DFT results

According to r²SCAN+D3(BJ), ε-indium monoselenide (P-6m2, No. 187) (uniaxially strained by +2.4% along [0001]) has a volume of 30 Å³/atom.
At the EAM (force field) level, TaAlPt4 (F-43m, No. 216) shows a longitudinal speed of sound in a polycrystal of 3.760 km/s, a transverse speed of sound in a polycrystal of 1.552 km/s and an elastic Debye temperature of 204.9 K.
At the DFT (PBEsol) level, Li6PO5I (F-43m, No. 216) shows a volume of 11 Å³/atom.
At the DFT (r2SCAN) level, Sc3C2 (P-3m1, No. 164) (under 15 GPa) shows a volume of 13 Å³/atom.